First-principles data

formula; space group; case; functional; work function φ [eV]
(101) FeCo4 surface; I4/m; 7.6-Å-thick slab; DFT-HSE06; 4.22
(100) Mg2Pd surface; I4/mcm; 6.3-Å-thick slab; DFT (LDA); 3.52